Calculated properties

Crystal & Case & Method & Remark & Energy of molecular adsorption, with negative values meaning bound [eV] \\
\hline
amorphous SiO2 surface bearing 4.1 OH groups per nm² & tetrakis(dimethylamido)hafnium adsorbed on a full inhibitor layer of trimethoxy(propyl)silane (bound by Si(nPr)(OMe)3 + H* → SiC5H13O2* + CH4O; 2.8 per nm²), 1.45 nm² supercell & optB88-vdW//r2SCAN+rVV10 & not checked against measurements; one patch of a glass that a learned potential made; the slab has a lower form & -0.94 \\